Computed values

Task: estimate the SevenNet-l3i5 (machine-learned potential) result for ZrYAg6 (R-3m).
Answer: energy of formation -0.11 eV per atom

Q: What does PBE give for Y3SiN4Br (P-43m) (strained +3% in shear between [110] and [001]) (remark: doubtful: the result may have an error that comes from the set-up or the analysis)?
A: The hole mass (harmonic mean over directions) is 1.301 m_e.